{"formula": "methylated amorphous SiO2 (a model of SiOCH), with 2.8 Si-CH3 and 1.4 OH per nm²", "case": "reaction O-H* + MoO2Cl2 → O-MoO2Cl* + HCl at a full inhibitor layer of butylphosphonic acid (bound by BuPO3H2 + OH* → PC4H10O3* + H2O; 0.7 per nm²), 1.45 nm² cell, gas at 10 Pa", "xc": "transition-state theory on HSE06-D3(BJ)//r2SCAN+rVV10", "remark": "not checked against measurements; an unconfirmed saddle; one patch of a glass that a learned potential made; the slab may have a lower form; with estimated vibrations", "base-10 logarithm of the unimolecular rate constant from the adsorbed state in s⁻¹ at 400 °C": 1.2}